DFT results

- Rh7Sn [Fm-3m]: r2SCAN-L heat of formation -0.12 eV per atom
- Ti2InN [P63/mmc]: OFR2 heat of formation -1.23 eV per atom
- HfNbP2 [R3m]: DFT (r2SCAN) heat of formation -1.14 eV per atom
- NbMo2 [Cmmm]: hybrid DFT (HSE06) (remark: doubtful: it includes the strain energy of another functional's geometry) heat of formation -0.11 eV per atom
- WCoCuAl [P4mm]: hybrid DFT (HSE06) (remark: doubtful: it includes the strain energy of another functional's geometry) heat of formation 0.22 eV per atom
- Cs3KPb4O6 [R3]: DFT (PBEsol) heat of formation -1.26 eV per atom
- ordered W0.5Mo0.5Pt [P4/mmm]: DFT (r2SCAN) heat of formation -0.23 eV per atom
- Nb3N [P-6m2]: rMS-RPBEl heat of formation -0.32 eV per atom